Computed values

Q: What does BEEF-vdW (VASP, free layers: 2, k points: 12, layers: 4) give for chemisorbed oxygen on Co(0001) with +1% lattice strain?
A: The E_ads(O) at 1/4 ML is -2.49 eV and the change in work function at a coverage of 1/4 monolayer is 0.76 eV.